C adatom on Mo(110) precovered with 10.7 F atoms per nm², cell cross-section 1.12 nm^2 by rev-vdW-DF2 (remark: the layer has a lower arrangement that the search missed) → shortest bond from adsorbate C to surface Mo 1.96 Å